Computed values

Calculations on the band of the skeletal bend at C bonded to two C and Si (mixed with the C-C stretch of CH bonded to two C; antisymmetric Si-O stretch of O bonded to two Si; one mode per cell) at the reacting site after the step O-H* + SiPh(OMe)3 → O-SiPh(OMe)2* + MeOH on α-cristobalite SiO2(101) with 4.9 single silanols per nm² (1.6 nm² cell) with r2SCAN+rVV10 (remark: not checked against measurements; the product may have lower forms) yield an IIR per cell (E ⊥ surface) of 25 km/mol.
With ωB97M-V//ωB97X-D3(BJ), we obtain for gaseous Si3Cl8 (name: octachlorotrisilane) a ΔE_relax (cation, neutral geometry → cation geometry) of -0.55 eV and a ΔE_relax (anion, neutral geometry → anion geometry) of -1.15 eV.
Calculations on an In atom (bonded to 5 O; to 6 O without the defect; 2.62 Å from the defect) at an O vacancy holding one H (charge +1; as H on metal; the missing O was bonded to 4 In and 1 Zn; nearest metals Zn at 1.9 Å, In at 2.4 Å, In at 2.6 Å, In at 2.8 Å and In at 2.8 Å) in amorphous In-Zn oxide (In:Zn = 5:1) with HSE06 on r2SCAN geometries (remark: such values missed their lab check, which had only other elements; a learned potential made the glass) yield a C_Q (e²qQ/h) of ¹¹⁵In of -201 MHz.
With PBEsol on HSE06 geometries, we obtain for the Mg_Si–O_N complex in β-silicon nitride [P63/m] (charge 0, spin 1/2, on the N site with 3 Si at a mean 1.74 Å, about C1 symmetry, nucleus: O with 2 Si at 1.68 to 1.70 Å and 1 Mg at 1.96 Å, part of the defect, 3.2 Å from the atom with the most spin) a ¹⁷O Fermi contact term of 1.02 MHz, a ¹⁷O anisotropic HFCC A_aniso (A∥ = A_iso + 2A_aniso) of -0.21 MHz, a CQ(¹⁷O) of -5.06 MHz and a Voronoi spin population of the atom of 0.000 electrons.
Calculations on a Zn atom (neighbours O at 1.81, 1.85 and 1.97 Å; nearest metal Ga at 2.89 Å; 2.44 Å from the defect) at an O vacancy (charge +2; the missing O was bonded to 2 In and 2 Zn; nearest metals In at 2.4 Å, Zn at 2.4 Å, Zn at 2.5 Å, In at 2.7 Å and Ga at 3.4 Å) in a-InGaZnO4 (low density, 5.24 g/cc) with HSE06 on r2SCAN geometries (remark: such values missed their lab check; a learned potential made the glass) yield a ⁶⁷Zn quadrupole coupling constant (C_Q) of 55.9 MHz and an EFG asymmetry parameter η of 0.77.
With r2SCAN+rVV10//rev-vdW-DF2, we obtain for CH3NHCH2 adsorbed on Ru(10-11) (remark: the same calculation in rev-vdW-DF2 missed its lab check) an E_form (ref. CH4(g), NH3(g), H2(g)) of 0.63 eV.
Calculations on the reaction Si-H* + Hf(OMe)4 → Si-Hf(OMe)3* + MeOH (ligand exchange on a hydrogen-ended surface) on Si(100) (2×1) surface with two H per dimer, one on each dimer atom (A = 1.18 nm² per surface cell) with r2SCAN+rVV10 yield a Hf-Si internuclear distance across the new bond in the optimized product structure of 2.71 angstrom.
With PBE0-D3(BJ)//ωB97X-D3(BJ), we obtain for the gas-phase dissociative ionization e⁻ + SnMe2Cl2 → SnMeCl2 + CH3⁺ + 2 e⁻ (remark: not checked against measurements) a thermodynamic energy threshold E_thr at 0 K of 12.80 eV.
Calculations on an ordered monolayer of the amine C4H11N (R-NH2 → RNH2*, R = butyl) on clean copper (100) surface (Γ = 5.26 molecules nm⁻², 2/cell) with optB88-vdW on rev-vdW-DF2 geometries (remark: this kind of calculation missed its lab check; such changes were mostly too negative; noisy by about 0.05 eV) yield a work-function modification Δϕ due to the coating of -2.91 eV.
With LAK on r2SCAN geometries, we obtain for an In atom (bonded to 6 O; 2.71 Å from the defect) at an O vacancy holding two H (charge +2; as one H on metal and a hydroxyl; the missing O was bonded to 2 In and 2 Zn; nearest metals Zn at 1.9 Å, In at 2.0 Å, In at 2.3 Å, Zn at 3.0 Å and Zn at 3.5 Å) in a-In-Zn-O (cation ratio In:Zn = 1:2) (remark: such values missed their lab check, which had only other elements; a learned potential made the glass) a C_Q (e²qQ/h) of ¹¹⁵In of 89 MHz.
With DFT (r2SCAN), we obtain for polar orthorhombic (Pca21) HfO2 with B on 6.25% of the cation sites and compensating vacancies on 1.56% of the O sites (stress-free, Hf30B2O63 SQS supercell, one configuration) a mean static dielectric constant at fixed strain of 21.6, a long-axis (a) static dielectric constant, strain-clamped of 18.8, a clamped static relative permittivity along b of 22.6 and a κ along the polar axis c (static, fixed strain) of 23.3.
With HSE06 (partly with r2SCAN force constants) + Boltzmann transport (3- and 4-phonon scattering), we obtain for baddeleyite (zirconium dioxide) (directionally averaged) (remark: not checked against measurements; the host's anharmonic force constants fit less well than usual) a lattice thermal conductivity κ_pure at 300 K (no phonon-isotope scattering) of 11.2 W/(m·K).
With DFT (r2SCAN), we obtain for polar orthorhombic (Pca21) ZrO2 with Ba on 3.12% of the cation sites and compensating vacancies on 1.56% of the O sites (stress-free, one quasi-random Zr31BaO63 cell) (remark: not checked against measurements) a BH of 190 GPa and a G_VRH of 98 GPa.
Calculations on the reaction SiCl3N(CH3)2* → N(CH3)2* + SiCl3* on Si-terminated NbSi2(10-12) with rev-vdW-DF2 yield a N–Si distance in the transition state, breaking bond of 2.46 angstrom, a rigid-slab imaginary frequency at the first-order saddle point, given as a positive number of 129 1/cm, a net QTAIM charge on the adsorbate in the transition state of -1.06 e and a ZPE correction to Ea,fwd of -0.06 eV.
With transition-state theory on optB88-vdW//r2SCAN+rVV10, we obtain for the reaction O-H* + Hf(NMe2)4 → O-Hf(NMe2)3* + HNMe2 (Hf(NMe2)4 = tetrakis(dimethylamido)hafnium) at a full inhibitor layer of ethanol (bound by EtOH + OH* → C2H5O* + H2O; 5.9 per nm²), less one molecule per cell, on amorphous HfO2 with 6.7 OH per 100 Å² of surface (lateral cell area 1.19 nm², under 10 Pa of gas) (remark: not checked against measurements; an unconfirmed saddle; one patch of a glass that a learned potential made; the separated products may be too high; with estimated vibrations) a log10(net TOF / s⁻¹) at 150 °C, without competing reactions of -5.4, a log10(net TOF / s⁻¹) at 250 °C, without competing reactions of -5.4 and a log10(net TOF / s⁻¹) at 350 °C, without competing reactions of -5.7.
Calculations on gaseous ZnI (name: zinc monoiodide) with ωB97M-V without VV10//ωB97X-D3(BJ) yield a permanent dipole moment of 2.27 D.